According to r²SCAN+rVV10, I4/mcm Zr2Si(211)/P6_3cm YInO3(11-20) has a smallest cross-interface atomic separation of 2.05 Å and an interfacial dipole of 0.62 eV.
At the r²SCAN+rVV10 level, Pm-3n Nb3Pt(111)/P6_3/mmc Tc(0001) shows an interfacial work of separation of 4.64 J/m2, a smallest cross-interface atomic separation of 2.58 Å and a ΔΦ (film relative to the substrate) of -0.75 eV.
According to r²SCAN+rVV10, Pnnm CuSe2(010)/P-3m1 Ba3MgNb2O9(0001) has a smallest cross-interface atomic separation of 2.55 Å and an interfacial dipole of 1.12 eV.
At the r²SCAN level, the Mg0.9B0.1O1.05/GaN interface (remark: a learned potential made the glass) shows a density of the insulating layer of 2.822 g/cm³ and an electronic dielectric constant of the gate insulator of 2.796.
According to r²SCAN+rVV10, CuPd(110) on NaF(110) (rock salt structure) has an equilibrium interfacial distance d0 of 2.35 Å.
At the r²SCAN+rVV10 level, Fd-3m HfMo2(110)/P2_1/c MoO2(10-1) shows an interfacial work of separation of 3.57 J/m2, a smallest cross-interface atomic separation of 2.06 Å and a ΔΦ (film relative to the substrate) of -0.70 eV.
According to r²SCAN+rVV10 with HSE06 band edges, I-42d CuInS2(110) on I-42d ZnGeP2(110) (remark: not checked against measurements) has an Ev(film) - Ev(substrate) of -0.23 eV and an Ec(film) - Ec(substrate) of -0.91 eV.
At the r²SCAN level, the Mg0.9Al0.1O0.64N0.27/4H-SiC interface (remark: a learned potential made the glass) shows a density of the insulating layer of 2.799 g/cm³ and an electronic dielectric constant of the gate insulator of 3.536.
At the r²SCAN with HSE06 band edges level, crystalline HfC on amorphous HfSiO4 with 2 O/nm² between them (remark: a learned potential made the glass; doubtful) shows a barrier height ΦBp of 3.301 eV.
At the r²SCAN+rVV10 with HSE06 band edges level, I-42d CdSnAs2(100) on Pbca PdSe2(001) shows an Ev(film) - Ev(substrate) of -0.01 eV.
At the r²SCAN level, ZrO2 with a Sn metal gate (remark: a learned potential made the glass; this method failed a lab check: effective work function on HfO₂) shows an effective workfunction Φ_eff of 4.125 eV.
According to r²SCAN, HfO2 with a largely disordered Zn3Al metal gate, interfacial oxygen 4.5 nm⁻² (remark: a learned potential made the glass; this method failed its lab check) has an effective workfunction Φ_eff of 4.056 eV.